First-principles data

At the r2SCAN level, cubic Rb2S (uniaxial strain ∥ [001]: +0.75%) shows a conduction-band effective mass of 0.36 m_0.
At the PBEsol level, CaMg2SbAs (P-3m1) (SL with (m, n) = (2, 2)) shows a conduction-band effective mass of 0.49 m_0.
According to PBEsol, SrMg2N2 (P-3m1) has a conduction-band effective mass of 0.20 m_0.
According to mBJ, B2AsSb (R3m) has a conduction-band effective mass of 0.32 m_0.
According to GLLB-SC, MgZn2O3 (I-4m2) (uniaxial strain ∥ [001]: +1.5%) has a conduction-band effective mass of 0.32 m_0.
At the GLLB-SC level, B3 BeTe shows a conduction-band effective mass of 0.35 m_0.
At the r2SCAN level, ZrCoBi (F-43m) shows a conduction-band effective mass of 1.56 m_0.
At the BLYP level, BaAlGeH (P3m1) ((0001) biaxial strain, ε = -1%) shows a conduction-band effective mass of 0.38 m_0.
Experiment gives BP (F-43m) an electron mass of 0.67 m_e (zincblende, 300 K). According to PBE, zinc-blende BP has a conduction-band effective mass of 0.31 m_0.
At the PBEsol level, AlBN2 (P-4m2) (-1% biaxial strain in the (110) plane) shows a conduction-band effective mass of 0.43 m_0.
At the LDA level, cubic K3Bi (Fm-3m) (at 0.5 GPa) shows a conduction-band effective mass of 0.08 m_0.
At the LDA level, K2Li2TeS (Imma) shows a conduction-band effective mass of 0.28 m_0.
At the LDA level, PbGeSeTe (R3m) shows a conduction-band effective mass of 0.14 m_0.
Experimentally, CsI (Pm-3m) has an electron mass of 0.96 m_e (CsCl type, polaron mass). According to r2SCAN, CsCl-type CsI has a conduction-band effective mass of 0.30 m_0.
According to LDA, cubic BAs (F-43m) (-2.4% biaxial strain in the (001) plane) has a conduction-band effective mass of 0.29 m_0.
Experimentally, BaO (phase not stated) has an electron mass of 0.86 m_e (500 to 700 K, polaron, Hall mobility). According to SCAN, rock-salt BaO (Fm-3m) has a conduction-band effective mass of 0.47 m_0.
At the PW91+SOC level, B3P2Sb (I-4m2) (remark: doubtful) shows a conduction-band effective mass of 0.34 m_0.
According to LDA, scheelite SrWO4 (I41/a) has a conduction-band effective mass of 2.92 m_0.
At the PBEsol level, cristobalite-type BPO4 shows a conduction-band effective mass of 0.58 m_0.
According to PBEsol, BaCO3 (R3m) (uniaxial strain ∥ [0001]: +4.5%) has a conduction-band effective mass of 0.81 m_0.
In the lab, SiO2 (amorphous) shows an electron mass of 0.5 m_e (film, tunnelling effective mass, thermally grown thin oxide, Fowler-Nordheim tunnelling). At the r2SCAN level, β-cristobalite SiO2 (I-42d) (+2% uniaxial strain along [001], other dimensions held) shows a conduction-band effective mass of 0.54 m_0.
Experiment gives unstrained GaAs (zincblende, F-43m) an electron mass of 0.07 m_e. According to GLLB-SC, cubic GaAs (uniaxial strain ∥ [001]: -1.5%) has a conduction-band effective mass of 0.04 m_0.
According to PBEsol, chalcopyrite AgGaSe2 (remark: doubtful: the gap is so narrow that the bands may be inverted) has a conduction-band effective mass of 0.04 m_0.
According to TASK, Sr2ZnN2 (I4/mmm) ((001) biaxial strain, ε = +0.75%) has a conduction-band effective mass of 0.60 m_0.
At the PBE level, LiF (Fm-3m) (under biaxial strain of +1% in the (111) plane, other dimensions fixed) shows a conduction-band effective mass of 0.83 m_0.
At the LDA level, half-Heusler ScNiSb (F-43m) (+1% biaxial strain in the (111) plane) (remark: doubtful: the gap is so narrow that the bands may be inverted) shows a conduction-band effective mass of 0.81 m_0.
According to r2SCAN, hexagonal La2O2S ((0001) biaxial strain, ε = +3%) has a conduction-band effective mass of 0.99 m_0.
According to PBEsol, RbSe3Cl (R3m) has a conduction-band effective mass of 1.44 m_0.
At the PBEsol level, Ti2Pt2GeSi (P-4m2) (remark: doubtful) shows a conduction-band effective mass of 0.55 m_0.
According to PBE, InAlO3 (R3m) ((0001) biaxial strain, ε = +1.2%) has a conduction-band effective mass of 0.25 m_0.
According to LDA, MgCd2Te3 (I-4m2) has a conduction-band effective mass of 0.10 m_0.
At the GFN1-xTB (tight binding) level, GeSiC2 (P-4m2) (uniaxial strain ∥ [001]: -1%) shows a conduction-band effective mass of 0.38 m_0.